Computed values

Q: What does PET-MAD-S 1.6 (machine-learned potential) give for the AgIn₈ (1 0 1) surface (I4/mmm) (thickness t = 8.2 Å) (remark: doubtful: the cells may differ in a second way, such as a distortion that only some of them made, so their differences needn't come from the stated change)?
A: The surface energy γ is 0.40 J/m².

Task: estimate the r2SCAN+rVV10 result for the (001) surface of ZnVO3 (P-1) (5.0 Å film) (remark: doubtful: it includes the strain energy of another functional's geometry).
Answer: surface energy γ 0.63 J/m²

Task: estimate the r2SCAN+SOC result for the (100) surface of CaRuCuSi2 (I-4m2) (9.9 Å film).
Answer: surface energy γ 1.54 J/m²

Task: estimate the r2SCAN+SOC result for the ordered Ge₂.₅Si₁.₅C (0 1 0) surface (Imm2) (thickness t = 3.6 Å) (remark: doubtful: it includes the strain energy of another functional's geometry).
Answer: surface energy γ 0.86 J/m²

Q: What does SOGGA give for the In₂AlN₂As (1 0 0) surface (Imm2) (thickness t = 9.2 Å) (remark: doubtful: it includes the strain energy of another functional's geometry)?
A: The surface energy γ is 0.98 J/m².

Q: What does PET-OMAD-S (machine-learned potential) give for the Nb₅Ru₃ (1 1 0) surface (P4/mmm) (thickness t = 4.5 Å)?
A: The surface energy γ is 2.15 J/m².

Task: estimate the PBEsol result for the NaCa₃Bi₂H (1 0 0) surface (Immm) (thickness t = 4.6 Å).
Answer: surface energy γ 0.66 J/m²

Q: What does r2SCAN give for the La₂CoPtGe₄ (1 1 0) surface (Amm2) (thickness t = 4.6 Å)?
A: The surface energy γ is 1.23 J/m².

Q: What does PBEsol give for the TiNi₄ (1 1 0) surface (I4/m) (thickness t = 15.9 Å)?
A: The surface energy γ is 2.76 J/m².

Task: estimate the MACE-MPA-0 (machine-learned potential) result for the PbZrO₃ (1 0 0) surface (P2₁/c) (thickness t = 13.9 Å).
Answer: surface energy γ 0.40 J/m²

Task: estimate the r2SCAN+rVV10 result for the Ti₅Fe₄Ga (1 0 1) surface (P4/mmm) (thickness t = 5.7 Å) (remark: doubtful: it includes the strain energy of another functional's geometry).
Answer: surface energy γ 3.03 J/m²

Task: estimate the optB88-vdW result for the Sr₂As (1 0 0) surface (I4/mmm) (thickness t = 7.1 Å) (remark: doubtful: it includes the strain energy of another functional's geometry).
Answer: surface energy γ 0.60 J/m²